Simulation summary

Task: estimate the r2SCAN+U result for Cs₂ScV₃F₁₂ (No. 166).
Answer: total magnetic moment per atom 0.44 μB per atom

Task: estimate the DFT-r2SCAN result for Ca₂ScPt₄Ge₃ (No. 115).
Answer: unscreened free-electron (Drude) plasma energy 3.20 eV, smallest principal Drude plasma energy ħω_p 3.02 eV, lowest plasmon energy 14.39 eV, α_s (opaque sample) 46 %, daylight transmission at 10 nm thickness 37 % and spectral width of the hyperbolic regime 0.00 eV

Task: estimate the r2SCAN+U result for CaGa₂MoO₆ (No. 15).
Answer: E_hull 57 meV/atom and mass per unit volume 4.99 g/cm^3

Q: What does r2SCAN+rVV10 give for C₁₇H₂₃NO₄ (No. 1)?
A: The modulus of rigidity is 7.5 GPa, the Young modulus is 19.4 GPa, the Poisson's ratio σ is 0.28, the mass per unit volume is 1.42 g/cm^3, the hydrostatic bulk modulus is 14.5 GPa and the universal anisotropic index is 0.70.